DFT results

When Si2(ads) on IrSi(011) (b < a < c setting) with outermost Si layer is calculated with rev-vdW-DF2, the shortest bond from adsorbate Si to surface Ir is 2.35 Å, the shortest bond from adsorbate Si to surface Si is 2.76 Å and the Si-Si bond length within the adsorbate is 2.50 Å.
When the decomposition of surface-bound BNB to surface-bound BN and boron adatom on Ru(0001) is calculated with harmonic transition-state theory on RPBE//rev-vdW-DF2, the log10 of the forward rate constant in s⁻¹ (200 °C) is -4.1, the log10 of the forward rate constant in s⁻¹ (300 °C) is -1.1, the log10 of the forward rate constant in s⁻¹ (400 °C) is 1.0 and the log10 of the backward rate constant in s⁻¹ (300 °C, per site at unit coverages) is 4.8.
We ran ωB97X-D3(BJ) on gaseous ScH2(OH)⁻ (doublet, anion of: dihydrido(hydroxo)scandium) and found that its Hirshfeld charge on the Sc atom is -0.05 e, its Hirshfeld charge on each lone H on the central Sc is -0.30 e, its Hirshfeld charge on the hydroxo ligand is -0.35 e, its Hirshfeld spin population on the Sc atom is 0.96, its Hirshfeld spin population on each lone H on the central Sc is 0.01 and its Hirshfeld spin population on the hydroxo ligand is 0.02.
When gaseous Ni(dmamp) (name: (1-dimethylamino-2-methyl-2-propoxo)nickel) is calculated with ωB97M-V//ωB97X-D3(BJ) (remark: not checked against measurements; a ground state's spin is unsure), the adiabatic electron affinity is 0.25 eV and the anion vertical detachment energy is 0.40 eV.
We ran transition-state theory on optB88-vdW//r²SCAN+rVV10 on MoCl5 adsorbed on a full inhibitor layer of aniline (bound by aniline → C6H6N* + H*; 1.4 per nm²) on dried amorphous SiO2, with strained, exposed Si and 1.4 free OH per nm² (1.45 nm² cell) (remark: not checked against measurements; one patch of a glass that a learned potential made; the slab has a lower form; with estimated vibrations) and found that its Arrhenius activation energy of molecular desorption (400 °C) is 1.14 eV, its log10 of the rate constant of molecular desorption in s⁻¹ (250 °C) is 6.8, its log10 of the rate constant of molecular desorption in s⁻¹ (400 °C) is 9.3 and its log10 of the rate constant of molecular desorption in s⁻¹ (550 °C) is 10.8.
When a pair of neutral Te and Cs atoms in vacuum (head-on approach along the lowest potential curve found, at the stated c.m. energy) is calculated with scalar-relativistic LDA (remark: not checked against measurements), the distance of closest approach (at 1 eV) is 2.289 Å, the distance of closest approach (at 3 eV) is 2.172 Å, the distance of closest approach (at 10 eV) is 1.942 Å, the distance of closest approach (at 30 eV) is 1.658 Å, the distance of closest approach (at 100 eV) is 1.321 Å and the distance of closest approach (at 300 eV) is 1.025 Å.
When the Σ83 (735)[11-2] symmetric tilt grain boundary in diamond-cubic Si is calculated with DFT-PBEsol (remark: not checked against measurements), the grain boundary energy is 0.761 J/m².
When a pair of neutral Zn and Pb atoms in vacuum (lowest-energy state found, with respect to the isolated atoms) is calculated with scalar-relativistic MP2 (remark: not checked against measurements; lacks spin-orbit coupling, which matters here), the interaction energy (1.1 Å apart) is 131.1 eV, the interaction energy (1.2 Å apart) is 82.75 eV, the interaction energy (1.3 Å apart) is 52.68 eV, the interaction energy (1.4 Å apart) is 33.75 eV, the interaction energy (1.5 Å apart) is 21.67 eV and the interaction energy (1.6 Å apart) is 13.88 eV.
When dissociative ionization of gaseous C2HF5 into C2F5 + H⁺ + 2 e⁻ by electron impact (parent molecule: pentafluoroethane) is calculated with ωB97M-V//ωB97X-D3(BJ), the thermochemical threshold energy at 0 K is 17.82 eV.
When gaseous HfEtCl (name: chloro(ethyl)hafnium) is calculated with ωB97M-V//ωB97X-D3(BJ) (remark: the spin-orbit correction may lower a closed shell slightly too much), the change in the cation's energy on relaxing from the neutral's geometry (the cation is rearranged) is -0.55 eV and the change in the anion's energy on relaxing from the neutral's geometry is -0.08 eV.
We ran HSE06 on r²SCAN+rVV10 geometries on Pca21-phase Hf0.5Zr0.5O2 doped with 3.12% La and 3.12% Ga (cation-site basis) and containing 1.56% compensating O vacancies (O-site basis) (zero stress, single Hf15Zr15LaGaO63 SQS cell, homogeneous polarization switching with polar and spacer layers interchanged) (remark: not checked against measurements; the band's highest image may be no saddle; may be too low, as this method's own top may lie elsewhere; another path to the same state is lower) and found that its switching barrier is 37.4 meV per formula unit.
We ran harmonic transition-state theory on RPBE//rev-vdW-DF2 on the reaction Ir(MeCp)(chd)* → Ir(cyclo[CH2CHCHCHCHCH])(MeCp)* + H* on Ir(111) precovered with 7.4 O per nm² (1.61 nm² cell, chd: 1,3-cyclohexadiene) (remark: an adsorbed state may be short-lived; may be too fast, as any rise to the separated fragments isn't counted; the reactant is unbound in this method, so this means little) and found that its log10 of the forward rate constant in s⁻¹ (200 °C) is 12.9, its log10 of the forward rate constant in s⁻¹ (300 °C) is 13.0 and its log10 of the forward rate constant in s⁻¹ (400 °C) is 13.1.
When a Si dangling bond (backed by three Si, a centre of the Pb family) near the interface of Si4O5N2 on Si(001) (0.9 Å into the Si from interface 1, total charge 0, reaction: Si-H → bare Si + H on a nearby anion) is calculated with RPBE (remark: one path at one site in one model; the same calculation in HSE06 missed its lab check), the forward barrier is 1.87 eV, the reverse barrier is 0.49 eV and the reaction energy (final less initial state) is 1.38 eV.
We ran LAK on r²SCAN geometries on an O atom (bonded to 2 In and 1 Ga at 1.82 to 2.13 Å) in amorphous oxide with a metal composition of In:Ga:Zn = 2:2:1 (quenched structure 1, no defects) (remark: such values missed their lab check; a learned potential made the glass) and found that its quadrupole coupling C_Q of ¹⁷O is 4.64 MHz.
When the CF3⁺ + AsH + 2e⁻ fragmentation channel of gas-phase AsH(CF3) under electron impact is calculated with r²SCAN-D4//ωB97X-D3(BJ) (remark: not checked against measurements), the thermochemical threshold energy at 0 K is 11.52 eV.
When CHF3 precursor or reactant on an unpassivated β-Si3N4(0001) surface (adsorbed without dissociation, 0.67/nm²) is calculated with r²SCAN+rVV10 (remark: the surface is metastable, as it has a lower form; at best metastable, as a reacted form is lower in r2SCAN+rVV10), the deformation energy of the surface is 0.21 eV, the deformation energy of the adsorbate is 0.62 eV, the interaction energy of the deformed adsorbate and surface is -1.78 eV, the nonlocal dispersion term of the adsorption energy is -0.22 eV, the zero-point energy change on adsorption is 0.01 eV and the highest harmonic wavenumber of the adsorbate is 3184 cm-1.
When Ni(tmeda)Cl2* + AlCl3* → Ni(tmeda)Cl* + AlCl4* on the Al/Ni-terminated NiAl(110) surface (tmeda: tetramethylethylenediamine) is calculated with RPBE//rev-vdW-DF2 (remark: this method puts whole depositions too far uphill), the reaction energy (each species adsorbed separately) is -0.41 eV.
When an interstitial H atom (H_i) in A-type La2O3 (μ_tot(q = 0) = 1 μB, μ_tot(q = -1) = 0 μB, q = 0 in a metastable atomic configuration) is calculated with DFT (r2SCAN) (remark: one charge is never the lowest (negative U); this method missed its lab check), the transition level above valence band (0/-1) is 1.16 eV and the transition level below conduction band (0/-1) is 3.06 eV.
We ran one-shot HSE06 on r²SCAN+rVV10 orbitals and geometries on a free-standing (011) film of 8 cation layers cut from polar orthorhombic (Pca21) Hf0.5Zr0.5O2 (polar axis c, Hf and Zr in alternate planes, 1×2 cell, with 1 × (F⁻ added on the positive face and O replaced by F on the negative face) per 75 Å² cell) (remark: not checked against measurements) and found that its energy of the crystal that it was cut from relative to the bulk monoclinic (P21/c) phase is 66.1 meV per cation.
When Mn at the coincidence interface of Ru(0001) with O-terminated α-quartz SiO2(0001) (one solute atom per 0.82 nm², matched at 13:4 surface cells, rotated by 13.9°, SiO2 strained by -0.9% and -0.9%) is calculated with RPBE (remark: not checked against measurements; an idealized interface, with no sites tried inside the SiO2), the segregation energy from a substitutional site in bulk Ru (negative if bound) (most stable site) is -0.82 eV.
When the reaction O-H* + RuCp2 → O-Ru(C5H5)* + CpH (RuCp2 = bis(cyclopentadienyl)ruthenium) on amorphous WO3 with 4.1 OH per nm² (a model of tungsten's native oxide) (1.46 nm² cell) is calculated with rev-vdW-DF2//r²SCAN+rVV10 (remark: r2SCAN+rVV10 missed its lab check on barriers; an approximate top, which may be no true saddle; one patch of a glass that a learned potential made), the activation barrier (from the adsorbed state) is 1.17 eV and the transition-state energy (relative to the separated reactants) is 0.29 eV.
We ran rev-vdW-DF2 on a bilayer van der Waals heterostructure of SnS2 on GaS with parallel AbbA BcA stacking (site letters run upward, cations lowercase and anions uppercase, layers constrained to equal in-plane lattice constants) (remark: not checked against measurements) and found that its electrostatic potential step (vacuum above minus below) is -66.4 mV, its interlayer shear mode of rigid layers is 17.1 cm-1 and its interlayer breathing mode of rigid layers is 32.1 cm-1.
When the second saddle point on the path by which water, aided by H3PO4, cleaves the Si–N bond of the silicon nitride model compound Si(NH2)3-NHSiH3 in aqueous solution (3 further explicit waters, etchant at 1 mol/L, associative path; at this point: H transfer) is calculated with ωB97M-V/SMD//B3LYP-D4, the Si-N Wiberg bond order (bond to the leaving group) is 0.76, the intrinsic atomic orbital charge on the central Si is 1.72 e and the intrinsic atomic orbital charge on the leaving N is -1.18 e.
We ran PBE0-D3(BJ) on the gas-phase reaction TaCl3 → TaCl2 + Cl (remark: a ground state's spin is unsure) and found that its bond dissociation enthalpy at 298 K is 454.4 kJ/mol and its reaction entropy at 298 K and 1 bar is 128 J/(mol K).